Calculations on the model's 45 Sn atoms bonded to four O in the SnO in a stack of a-Al2O3 on SnO(001) with PBEsol on HSE06+D3(BJ) geometries (remark: atoms' shifts narrowly missed their lab check; one small model of the interface) yield a ⟨ΔEB⟩ of Sn 3d (initial state, zero at the mean line inside the SnO) of -0.01 eV, a minimum Sn 3d binding-energy shift in the initial-state approximation, referenced to the mean line inside the SnO of -0.17 eV and a Sn 3d core-level BE shift (initial state, highest value, relative to the mean inside the SnO) of 0.13 eV.